Calculated properties

1. baddeleyite-type HfO2, interstitial F, total magnetic moment 1 μB for q = 0 and 0 μB for q = -1, metastable configuration at q = 0: HISS (remark: the host also self-traps holes; from an extrapolated curve; such barriers missed their lab check, and real ones can be far lower) height of the crossing point above the initial-state minimum in the configuration coordinate diagram, hole capture at q = -1 0.00 eV